Calculated properties

Within PBEsol, LiF (lithium fluoride) (under biaxial strain of +0.5% in the (111) plane) (remark: doubtful) is found to have a hole conductivity effective mass (directional harmonic mean) of 2.300 m_0.
cubic perovskite CsHgF3 was studied in PBEsol (remark: doubtful), where its hole conductivity effective mass (directional harmonic mean) equals 0.847 m_0.
Within PBEsol, B1 sodium bromide (-1.5% (110) biaxial strain, out-of-plane dimension fixed) is found to have a hole conductivity effective mass (directional harmonic mean) of 1.025 m_0, a strain energy of 1.985 meV per atom and a mean in-plane normal stress in the tension-positive convention of -0.825 GPa.
GaAl2N3 (I4/mmm) (+1% uniaxial strain along [100]) was studied in rev-vdW-DF2, where its hole conductivity effective mass (directional harmonic mean) equals 0.733 m_0.
Within TPSS, zinc-blende ZnS (F-43m) (+1.5% biaxial strain in the (001) plane) is found to have a hole conductivity effective mass (directional harmonic mean) of 0.408 m_0, a strain energy of 0.510 meV per atom and a mean in-plane normal stress in the tension-positive convention of 1.208 GPa. Measurements on unstrained ZnS (zincblende, F-43m) find a hole mass of 0.59 m_e (300 K).
CdTe (cadmium(II) telluride) was studied in PBE, where its hole conductivity effective mass (directional harmonic mean) equals 0.137 m_0. Experimentally, it has a hole mass of 0.75 m_e (zincblende).
Cs1 Lu1 S2 (R-3m) was studied in PBEsol, where its hole conductivity effective mass (directional harmonic mean) equals 0.480 m_0, its Hill shear modulus equals 29.84 GPa, its Young's modulus E in the Hill approximation equals 74.06 GPa, its c11 equals 87.97 GPa and its c12 equals 23.03 GPa.
calcite-type zinc(II) carbonate was studied in PBE, where its hole conductivity effective mass (directional harmonic mean) equals 1.762 m_0.
Be1 S3 Zn2 (P3m1) (under biaxial strain of +3% in the (10-10) plane) was studied in GLLB-SC, where its hole conductivity effective mass (directional harmonic mean) equals 0.500 m_0.
Within PBE+D3(BJ), HAlO2 (Pmn21) (+3% biaxial strain in the (001) plane, other dimensions held) (remark: doubtful) is found to have a hole conductivity effective mass (directional harmonic mean) of 1.958 m_0.
Within PBEsol, Mg1 Pb1 Se1 Te1 (R3m) is found to have a hole conductivity effective mass (directional harmonic mean) of 0.274 m_0.
Within LDA, beta-cristobalite SiO2 (I-42d) (+1% biaxial strain in the (001) plane) is found to have a hole conductivity effective mass (directional harmonic mean) of 2.821 m_0, a strain energy of 0.280 meV per atom and a mean in-plane normal stress in the tension-positive convention of 0.333 GPa.